1. hydroxylated monoclinic HfO$_2$($\bar{1}$11) with terminal and bridging OH densities of 2.3 and 2.3 nm⁻² respectively, band of the O-H stretch of hydrogen-bonded OH bonded to two Hf (the 2nd highest in wavenumber of 3 such; one mode per cell) at the reacting site after the step O-H* + TaCl5 → O-TaCl4* + HCl, 1.3 nm² per periodic cell: r2SCAN+rVV10 (remark: not checked against measurements; the product may have lower forms) infrared intensity I$_⊥$ (per cell, field perpendicular to the surface plane) 15 km/mol
2. amorphous SiO$_2$ surface with 4.1 OH groups per square nanometer, reaction O-H* + O-B(NMe2)2* → (O)2B(NMe2)* + HNMe2 (later ligand exchange; following O-H* + B(NMe2)3 → O-B(NMe2)2* + HNMe2; the grafted B is bonded to one O of the surface), A$_{cell}$ = 1.45 nm²: r2SCAN+rVV10 (remark: this method missed its lab check on barriers; one patch of a glass that a learned potential made) activation energy 0.57 eV, reverse activation energy relative to the adsorbed products 0.87 eV
3. decomposition of SiH$_2$I$_2$* to SiHI$_2$* + H* over silicon-terminated Mo$_3$Si(110) with preadsorbed bromine (7.4 atoms/nm²), slab cell with a surface area of 1.35 nm²: optB88-vdW//rev-vdW-DF2 (remark: the same calculation in rev-vdW-DF2 missed its lab check on clean surfaces' barriers; the layer rearranges into a higher form than its reference, and a lower one may exist; only an estimate, as no saddle converged) E$_a$ from the adsorbed reactant 1.13 eV
4. β-Si$_3$N$_4$(10$\bar{1}$0) with 4.5 NH$_2$ and 4.5 NH per nm², after adsorbing 3.0 HCl per nm², removal of one surface atom as NH3(g), 1.32 nm² slab cell: rev-vdW-DF2//r2SCAN+rVV10 (remark: not checked against measurements; an upper bound) energy of removal at the most favourable site found, using surface ligands where any are needed 1.29 eV
5. Ar at the Σ7 (21-30)[0001] symmetric tilt grain boundary in hcp Ru, one solute atom per 0.61 nm²: PBEsol (remark: only its sign in r2SCAN was checked against measurements; the host has moments that may be an artifact) Rice-Wang change in cleavage work per impurity atom (negative when embrittling), impurity at its minimum-energy site on either cleaved surface -5.95 eV
6. bare Mo(110), C atom (bonded to 3 H and Al) of intact adsorbed AlMeCl2, coverage 0.89 per nm²: r2SCAN on r2SCAN+rVV10 geometries (remark: at best metastable, as a reacted form is lower) ground-state partial charge on C from Bader analysis -0.72 e